DFT results

According to DFT-PBEsol, a nanosheet of ordered InCl0.5Br0.5 (+2% equibiaxial in-plane strain) (remark: doubtful) has an ionization potential of 4.92 eV.

According to DFT-PBEsol, a nanosheet of ordered BiBr0.5I0.5Cl2 (remark: doubtful) has an ionization potential of 7.27 eV.

According to DFT-HSE06, a nanosheet of S1 Sn1 (constrained to the SnSe lattice) has an ionization potential of 5.23 eV.

At the DFT-r2SCAN level, a nanosheet of Mo1 O8 V2 (uniaxial strain of -0.5% parallel to the shortest primitive vector) (remark: doubtful) shows an ionization potential of 8.75 eV.

According to HSE03, a nanosheet of O2 Sn1 has an ionization potential of 9.41 eV.

At the DFT-PBEsol level, a nanosheet of Br1 I1 Nb1 O1 (+1.5% equibiaxial in-plane strain) shows an ionization potential of 5.49 eV.

At the DFT-r2SCAN level, a nanosheet of Cd1 O1 shows an ionization potential of 4.31 eV.

According to DFT-PBE, a nanosheet of ordered Hf0.5Zr0.5Se2 (+0.8% equibiaxial in-plane strain) has an ionization potential of 5.67 eV.

At the LAK level, a nanosheet of ordered ZrS1.5Se0.5 shows an ionization potential of 6.64 eV.

At the DFT-PBE level, a nanosheet of ordered Cd0.5Hg0.5Br2 (uniaxial strain of +3.2% in the sheet plane, transverse to the shortest primitive vector, no Poisson relaxation) shows an ionization potential of 7.09 eV.

At the HSE06+D3(BJ) level, a nanosheet of ordered Hf0.75Ti0.25S2 (+1% equibiaxial in-plane strain) shows an ionization potential of 6.84 eV.

According to SCAN, a nanosheet of Sc2 Se1 Te2 has an ionization potential of 5.66 eV.

At the DFT-PBEsol level, a sheet of CdI2 shows an ionization potential of 6.29 eV.

At the HSE06@PBE level, a nanosheet of Bi1 Sb1 Sn1 Te4 (+2% equibiaxial in-plane strain) shows an ionization potential of 5.20 eV.

According to DFT-HSE06, a nanosheet of Hf1 S4 Sn1 has an ionization potential of 7.17 eV.

According to DFT-HSE06, a nanosheet of Ga1 S1 Sb1 Te2 (remark: doubtful) has an ionization potential of 5.90 eV.